Task: estimate the HSE06-D3(BJ)//r²SCAN+rVV10 result for the reaction O-[C4H12NSi]* + Ru(EtCp)(NC4H4) → O-Ru(NC4H4)* + [C4H12NSi]EtCp (Ru(EtCp)(NC4H4) = (ethylcyclopentadienyl)(pyrrolyl)ruthenium) at a full inhibitor layer of bis(dimethylamino)dimethylsilane (bound by SiMe2(NMe2)2 + H* → SiC4H12N* + C2H7N; 2.1 per nm²), less one molecule per cell, on amorphous SiO2 with 4.1 OH/nm² (1.45 nm² cell) (remark: not checked against measurements; from a constrained structure, not a true saddle; one patch of a glass that a learned potential made; the reference layer relaxed to a lower form; the slab has a lower form).
Answer: energy of the transition state with respect to the separated reactants 4.10 eV and surface reaction barrier starting from the adsorbed state 5.31 eV

Q: What does transition-state theory on r²SCAN+rVV10 give for the reaction C3H7Cl2Si* + H* → C3H8 + Cl2Si* at a full inhibitor layer of trichloro(propyl)silane (bound by Si(nPr)Cl3 + H* → SiC3H7Cl2* + HCl; 2.6 per nm²) on a-Si3N4 with an areal density of 4.3 per nm² for NH2 and 4.3 per nm² for NH (1.16 nm² cell) (remark: this method missed its lab check on layers' densities and losses; its edge-sharing tetrahedra may be unusually reactive; one patch of a glass that a learned potential made; the slab has a lower form; with estimated vibrations)?
A: The forward Arrhenius parameter lg(A/s⁻¹) at 250 °C is 13.5 and the 250 °C rate constant in the forward direction, as log10(k/s⁻¹) is -18.0.

Q: What does rev-vdW-DF2 give for surface decomposition of SiHCl* to SiH* + Cl* on the Si termination of Mo5Si3(110) (remark: this method missed its lab check)?
A: The forward activation barrier from the adsorbed reactant is 0.78 eV.

Q: What does HSE06 on r²SCAN geometries give for an O atom (bonded to 1 In and 2 Ga at 1.84 to 2.19 Å) in amorphous In-Ga oxide (In:Ga = 1:5) (defect-free, quenched sample 1) (remark: such values missed their lab check; a learned potential made the glass)?
A: The C_Q(¹⁷O) is 5.01 MHz.

Task: estimate the RPBE on rescaled r²SCAN geometries result for a free-standing (100) nanofilm (thickness 1.05 nm) of Ir-Al compound IrAl (Pm-3m, cubic) (7 atomic layers, both faces Al-terminated, 300 K, current along [010]) (remark: not checked against measurements).
Answer: width-normalized ballistic conductance at ΔE_F = -0.2 eV 6.30 G₀/nm, width-normalized ballistic conductance at ΔE_F = -0.1 eV 6.75 G₀/nm, width-normalized ballistic conductance at ΔE_F = +0.1 eV 8.69 G₀/nm and width-normalized ballistic conductance at ΔE_F = +0.2 eV 9.97 G₀/nm

Q: What does r²SCAN+rVV10 on rescaled r²SCAN geometries give for one H atom captured by the N monovacancy in Ti2N (titanium nitride) (P42/mnm, tetragonal) (remark: not checked against measurements)?
A: The log10 of the vacancy-to-host-atom ratio at which half of the hydrogen is trapped at 100 °C is -5.7, the log10 of the vacancy-to-host-atom ratio at which half of the hydrogen is trapped at 400 °C is -3.3 and the log10 of the vacancy-to-host-atom ratio at which half of the hydrogen is trapped at 800 °C is -2.2.

Task: estimate the B2GP-PLYP-D3(BJ)//ωB97X-D3(BJ) result for the gas-phase dissociation SiMe3(nPr) → SiMe2(nPr) + CH3 (remark: not checked against measurements).
Answer: bond dissociation energy D_0 3.87 eV

Q: What does ωB97M-V/SMD//B3LYP-D4 with 12 explicit outer waters and a learned potential's vibrations give for the aqueous conversion of [Hg(C2H5NO2)(OH)(H2O)]⁺ (seesaw, singlet, ligand bound by 1 amine N and 1 carboxyl O, protonated at carboxyl O) to [Hg(C2H5NO2)(OH)]⁺ (T-shaped, singlet, ligand bound by 1 amine N and 1 carboxyl O, protonated at carboxyl O) (balanced by liquid water; ligand, in any protonation state: glycinate) (remark: not checked against measurements; unsure by about 10 kJ/mol)?
A: The standard Gibbs energy change at 25 °C is 13.0 kJ/mol.

Q: What does RPBE ΔSCF on r²SCAN+rVV10 geometries give for an N atom (in C2H6N; bonded to 2 C, and to 2 Mo of the surface) of the adsorbed product of the step Hf(NMe2)4 → Hf(NMe2)3* + NMe2* on bare Mo(110) (coverage 0.89 per nm²) (remark: its lab check passed, but had no case like this; the product may have lower forms)?
A: The Fermi-referenced N 1s XPS binding energy calibrated to a single measured peak is 398.52 eV.

Q: What does r²SCAN+rVV10 + spin-orbit coupling give for gold ad-atom on a free-standing InSe sheet one layer thick (remark: such values missed their lab check)?
A: The E(1+/0) - E_VBM is 1.05 eV, the E_CBM - E(1+/0) is 1.00 eV, the position of the +1/0 defect transition level relative to E_vac is -5.19 eV, the E(0/1-) - E_VBM is 1.77 eV, the E_CBM - E(0/1-) is 0.27 eV and the position of the 0/-1 defect transition level relative to E_vac is -4.47 eV.

Task: estimate the HSE06-D3(BJ)//r²SCAN+rVV10 result for the reaction As (second layer) + Si (top layer) → As (top layer) + Si (second layer) (direct exchange between the top two layers; the two bonded atoms swap places directly, with no adatom or vacancy to help) on clean Si(001)-2×1, strained by −3.0% in its plane (2.22 nm² cell) (remark: not checked against measurements; a bare dimer is flat rather than buckled in some state; its electronic state is in doubt).
Answer: energy of the products relative to the reactants -0.97 eV

Q: What does HSE06 ΔSCF on r²SCAN+rVV10 geometries give for a C atom (bonded to 3 H and Ga, and to Hf of the surface) of intact adsorbed GaMe3 on bare monoclinic HfO2(-111) (coverage 0.76 per nm²) (remark: its lab check passed, but had no case like this)?
A: The C 1s binding energy (referenced to the vacuum level of the adsorbate-free surface, calibrated to one measured line) is 288.67 eV.

Task: estimate the HISS result for Te on Si's site next to a vacancy of Si in diamond cubic Si (Fd-3m) (net spin 1 μB at charge -1 and 0 μB at charge -2) (remark: it has rearranged away from the named sites; one vibration describes it poorly; such values missed their lab check).
Answer: Huang–Rhys factor S for relaxation in charge state -1 from the geometry of charge state -2 45, effective phonon energy at charge -1, -1/-2 configuration coordinate 9 meV, Huang–Rhys factor S for relaxation in charge state -2 from the geometry of charge state -1 45 and effective phonon energy at charge -2, -1/-2 configuration coordinate 6 meV

Q: What does DFT (PBEsol) give for TiO2 in the rutile structure with La on 2 of the Ti sites and 1 O site left vacant in 8 formula units (lowest arrangement found, (101) film clamped to the lattice of SnO2, space group P1) (remark: not checked against measurements; the rutile cell is probably only metastable; the rutile cell is partly reconstructed; for one orientation of the dopants)?
A: The strain energy E_strain relative to the zero-stress cell is 54.7 meV per formula unit, the average in-plane stress σ_avg (> 0 for tension) is -5.5 GPa, the in-plane strain imposed via the basal lattice parameter (positive = tensile) is -5.77 % and the in-plane misfit strain from the c lattice constant (tensile positive) is 6.65 %.

Task: estimate the r2SCAN meta-GGA result for P42/nmc tetragonal HfO2, Lu on 18.8% of cation sites, compensating O vacancies on 4.69% of O sites (stress-free, one quasi-random Hf26Lu6O61 cell) (remark: the same calculation in r2SCAN+rVV10 missed its lab check; the tetragonal cell is distorted, and is tetragonal only on average; nearer to cubic than to tetragonal).
Answer: tr(ε^S)/3 (static, relative) 27.9, lowest principal clamped static permittivity ε^S 24.1, intermediate principal value of the clamped static dielectric tensor 29.4 and largest principal static dielectric constant at fixed strain 30.1

Q: What does DFT (PBEsol) give for P42/nmc tetragonal ZrO2, Ga on 6.25% of cation sites, compensating O vacancies on 1.56% of O sites (clamped to the polar phase's (001) plane at -3% biaxial strain, in its own lowest orientation, one quasi-random Zr30Ga2O63 cell) (remark: not checked against measurements)?
A: The pseudocubic short-axis length is 4.890 Å, the middle pseudocubic lattice parameter is 5.090 Å and the length of the longest pseudocubic cell edge is 5.222 Å.

Q: What does HSE06 on r²SCAN geometries give for a Ga atom (neighbours O at 1.82, 1.84, 1.85 and 1.90 Å; nearest metal Ga at 3.01 Å; 3.55 Å from the defect) at interstitial H (charge +1; as a hydroxyl; nearest metals Ga at 2.4 Å, In at 2.6 Å, Ga at 2.8 Å, Ga at 2.9 Å and Zn at 3.0 Å) in amorphous InGaZnO4 (a-InGaZnO4) (remark: such values missed their lab check; a learned potential made the glass; includes a lasting rearrangement of the glass)?
A: The ⁷¹Ga quadrupolar coupling constant C_Q is 25.8 MHz and the electric field gradient asymmetry parameter is 0.32.

Task: estimate the r²SCAN+rVV10 result for the (010) 180° domain wall in orthorhombic Pca21 ZrO2 (with the tetragonal pattern reversed and the polar layers in register, which is locally Pbca, strained across the polar axis by 0% along a and +3% along b).
Answer: avg. Zr bond length, mid-domain 2.175 Å, ⟨d(Zr)⟩ at the DW 2.172 Å and average Zr bond length in the activated state for wall propagation 2.249 Å

Q: What does B2GP-PLYP-D3(BJ)//ωB97X-D3(BJ) give for electron-impact cracking of InClI gas to InI⁺ + Cl + 2e⁻ (remark: not checked against measurements)?
A: The thermochemical threshold E_th(0 K) is 10.67 eV.

Q: What does PBE0-D3(BJ) give for the gas-phase reaction Ti(C5Me5)(NEt2)3 → Ti(C5Me5)(NEt2)2 + NEt2?
A: The Ti-N bond length to the leaving ligand in the reactant is 1.936 Å, the Σ(Wiberg-Mayer bond orders) to the leaving ligand is 0.94, the relaxed force constant of the dissociating bond is 249 N/m, the Bader charge of the leaving ligand in the reactant is -0.52 e and the electronic bond dissociation energy without fragment relaxation is 326 kJ/mol.

Q: What does RPBE on r²SCAN geometries give for interstitial Pt in amorphous Ti37Al27C36 (relaxed from the largest voids, mean over sites) (remark: not checked against measurements; a learned potential made the glass)?
A: The solution energy with respect to elemental bulk Pt is -1.39 eV.

Task: estimate the PBE0-D3(BJ) on r²SCAN+rVV10 geometries result for the reaction Al-O + H2O → Al-OH + H-O of one molecule with one Al-O bond in amorphous Al3O3N (lowest found in a search over such bonds) (remark: barely checked against measurements; a learned potential made the glass; probably about 0.2 eV too low, to judge by coupled cluster on molecules; the search is unsure in glasses with a metal; the molecule may have easier ways to react; a higher saddle may lie on the way).
Answer: ΔE‡ (relative to the separated gas molecule and glass) 0.04 eV

Task: estimate the rev-vdW-DF2 result for an adlayer of CH3O on Al-terminated γ-TiAl(110) (1.37 nm² cell) (remark: at best metastable in rev-vdW-DF2; may be far too high, as forms that rebuild the surface were set aside).
Answer: Φ at 17.5 adsorbates per nm² 3.38 eV and average QTAIM (Bader) charge per adsorbate at 17.5 nm⁻² -0.91 e

Q: What does DD-RSH-CAM give for Cu at an interstitial site (Cu_i) in anosovite-type Ta3N5 (remark: a lower state may be missing; a further charge may be stable; this method missed its lab check)?
A: The maximum stable charge state is 2 e and the lowest charge state that is stable is 0.00 e.